{"compound": "cubic Laves phase Be2Ta", "method": "DFT (r2SCAN)", "enthalpy of formation [eV/atom]": -0.2}
{"compound": "LaCaSrSbO6", "space_group": "P-1, triclinic", "method": "DFT (r2SCAN)", "enthalpy of formation [eV/atom]": -2.8}